DFT results

An O atom (of a hydroxyl; neighbours In at 2.16 Å (which has 5 O), In at 2.21 Å (6 O); H at 0.971 Å; 0.97 Å from the defect) at interstitial H (charge -1; as a hydroxyl; nearest metals In at 2.8 Å, In at 2.9 Å, Ga at 2.9 Å, In at 3.0 Å and In at 3.1 Å) in amorphous In-Ga oxide (In:Ga = 2:1) was studied in LAK on r2SCAN geometries (remark: such values missed their lab check; a learned potential made the glass; metals trap two of the electrons, and in HSE06 such forms are almost never as stable as charge +1; includes a lasting rearrangement of the glass; the sign means little, as η is near 1), where its NQCC C_Q for ¹⁷O equals -6.25 MHz and its quadrupole asymmetry parameter η equals 0.79.
Within HSE06 on r2SCAN geometries, an O atom (bonded to 3 Ga; 3.45 Å from the defect) at an O vacancy holding one H (charge -1; as H on metal; the missing O was bonded to 2 Ga and 1 Zn; nearest metals Ga at 1.6 Å, Zn at 1.8 Å, Ga at 3.1 Å, Zn at 3.4 Å and Ga at 3.5 Å) in amorphous Ga-Zn oxide (Ga:Zn = 2:1) (remark: such values missed their lab check; a learned potential made the glass; metals trap two of the electrons) is found to have a NQCC C_Q for ¹⁷O of 6.07 MHz.
Within r²SCAN, an O atom (bonded to 3 In and 1 Zn; 3.62 Å from the defect) at an O vacancy with one H 3.5 Å away (charge -1; as H on metal; the missing O was bonded to 1 In, 1 Ga and 1 Zn; the metals nearest to the vacant site are Zn at 1.7 Å, In at 1.9 Å, In at 2.4 Å, Zn at 3.3 Å and In at 3.4 Å) in amorphous In-Ga-Zn oxide (In:Ga:Zn = 2:1:2) (remark: such values missed their lab check; a learned potential made the glass; it may ionize in a larger cell; metals trap two of the electrons, and in HSE06 such forms are almost never as stable as charge +1; the sign means little, as η is near 1) is found to have a NQCC C_Q for ¹⁷O of -2.09 MHz and a quadrupole asymmetry parameter η of 0.99.
An O atom (bonded to 2 In and 1 Ga at 1.84 to 2.10 Å) in amorphous 4:1:1 indium-gallium-zinc oxide (non-defective cell, melt-quench realization 5) was studied in r2SCAN with semicore states (remark: such values missed their lab check; a learned potential made the glass), where its NQCC C_Q for ¹⁷O equals 6.09 MHz.
Within LAK on r2SCAN geometries, an O atom (bonded to 2 Ga and 2 Zn; 3.11 Å from the defect) at interstitial H (charge -1; as a hydroxyl; nearest metals Ga at 2.4 Å, Ga at 2.6 Å, Zn at 2.7 Å, Ga at 2.8 Å and In at 3.0 Å) in amorphous In-Ga-Zn oxide (In:Ga:Zn = 1:4:1) (remark: such values missed their lab check; a learned potential made the glass; it may ionize in a larger cell; metals trap two of the electrons, and in HSE06 such forms are almost never as stable as charge +1) is found to have a NQCC C_Q for ¹⁷O of -3.73 MHz.
An O atom (bonded to 1 In and 3 Ga; to 3 Ga without the defect; 3.33 Å from the defect) at an O vacancy (charge +2; the missing O was bonded to 3 Ga; nearest metals Ga at 1.8 Å, Ga at 2.3 Å, Ga at 2.4 Å, Ga at 2.5 Å and In at 3.5 Å) in amorphous In-Ga oxide (In:Ga = 1:5) was studied in HSE06 on r2SCAN geometries (remark: such values missed their lab check; a learned potential made the glass), where its NQCC C_Q for ¹⁷O equals 2.60 MHz.
Within r²SCAN, an O atom (bonded to 1 In and 2 Ga; 3.78 Å from the defect) at an O vacancy with two H 2.2 and 4.7 Å away (charge +2; as one H on metal and a hydroxyl; the missing O was bonded to 2 In, 1 Ga and 1 Zn; the metals nearest to the vacant site are Zn at 2.0 Å, Ga at 2.1 Å, In at 2.5 Å, In at 2.9 Å and Ga at 3.2 Å) in amorphous 1:2:1 indium-gallium-zinc oxide (remark: such values missed their lab check; a learned potential made the glass) is found to have a NQCC C_Q for ¹⁷O of 5.55 MHz and a quadrupole asymmetry parameter η of 0.08.
An O atom (bonded to 1 In and 2 Ga; to 2 In and 2 Ga without the defect; 2.67 Å from the defect) at an O vacancy (charge 0; the missing O was bonded to 3 In and 1 Ga; nearest metals In at 1.7 Å, Ga at 1.8 Å, In at 2.2 Å, In at 2.6 Å and Ga at 3.0 Å) in a-In-Ga-O (cation ratio In:Ga = 1:1) was studied in r²SCAN (remark: such values missed their lab check; a learned potential made the glass; the sign means little, as η is near 1), where its NQCC C_Q for ¹⁷O equals 4.05 MHz and its quadrupole asymmetry parameter η equals 0.94.